According to DFT-r2SCAN, Sr2YAu2 in P4/mbm has an imaginary part of the interband dielectric function at 0.5 eV of 51, an imaginary part of the interband dielectric function at 0.75 eV of 44, an imaginary part of the interband dielectric function at 1 eV of 39, an imaginary part of the interband dielectric function at 1.25 eV of 30, an imaginary part of the interband dielectric function at 1.5 eV of 25 and an imaginary part of the interband dielectric function at 2 eV of 11.
At the DFT-r2SCAN level, Y₂RuRhGe₂ in Pmc2₁ shows an imaginary part of the interband dielectric function at 3 eV of 13 and an imaginary part of the interband dielectric function at 5 eV of 9.2.
According to DFT-r2SCAN, Mg₂TaPd₈ in C2/m has an imaginary part of the interband dielectric function at 3 eV of 16 and an imaginary part of the interband dielectric function at 5 eV of 5.3.
According to DFT-r2SCAN, ScCoSi₂ in Pnma has an imaginary part of the interband dielectric function at 0.5 eV of 25, an imaginary part of the interband dielectric function at 0.75 eV of 22, an imaginary part of the interband dielectric function at 1 eV of 21, an imaginary part of the interband dielectric function at 1.25 eV of 16, an imaginary part of the interband dielectric function at 1.5 eV of 20 and an imaginary part of the interband dielectric function at 2 eV of 28.
According to DFT-r2SCAN, Sc4Rh3Ir in I4/mmm has an imaginary part of the interband dielectric function at 0.5 eV of 113, an imaginary part of the interband dielectric function at 0.75 eV of 70, an imaginary part of the interband dielectric function at 1 eV of 43, an imaginary part of the interband dielectric function at 1.25 eV of 27, an imaginary part of the interband dielectric function at 1.5 eV of 19 and an imaginary part of the interband dielectric function at 2 eV of 9.8.
According to DFT-r2SCAN, HoFe₄Al₈ in I4/mmm has an imaginary part of the interband dielectric function at 0.5 eV of 56, an imaginary part of the interband dielectric function at 0.75 eV of 37, an imaginary part of the interband dielectric function at 1 eV of 32, an imaginary part of the interband dielectric function at 1.25 eV of 28, an imaginary part of the interband dielectric function at 1.5 eV of 22 and an imaginary part of the interband dielectric function at 2 eV of 17.
At the DFT-r2SCAN level, HfTaSn in I4/mmm shows an imaginary part of the interband dielectric function at 3 eV of 14 and an imaginary part of the interband dielectric function at 5 eV of 11.
At the DFT-r2SCAN level, AgAu₇Zn₂ in I4/mmm shows an imaginary part of the interband dielectric function at 3 eV of 6.0 and an imaginary part of the interband dielectric function at 5 eV of 4.6.
At the DFT-r2SCAN level, Ni₂CoSe₄ in Imma shows an imaginary part of the interband dielectric function at 3 eV of 11 and an imaginary part of the interband dielectric function at 5 eV of 5.2.
At the DFT-r2SCAN level, Ca₂Pd₃Sn₄ in Cmce shows an imaginary part of the interband dielectric function at 0.5 eV of 115, an imaginary part of the interband dielectric function at 0.75 eV of 54, an imaginary part of the interband dielectric function at 1 eV of 36, an imaginary part of the interband dielectric function at 1.25 eV of 28, an imaginary part of the interband dielectric function at 1.5 eV of 23 and an imaginary part of the interband dielectric function at 2 eV of 14.
At the DFT-r2SCAN level, Co3Ge in P63/mmc shows an imaginary part of the interband dielectric function at 0.5 eV of 69, an imaginary part of the interband dielectric function at 0.75 eV of 65, an imaginary part of the interband dielectric function at 1 eV of 41, an imaginary part of the interband dielectric function at 1.25 eV of 29, an imaginary part of the interband dielectric function at 1.5 eV of 23 and an imaginary part of the interband dielectric function at 2 eV of 23.
At the DFT-r2SCAN level, CoSi₂ in Cmce shows an imaginary part of the interband dielectric function at 3 eV of 12 and an imaginary part of the interband dielectric function at 5 eV of 16.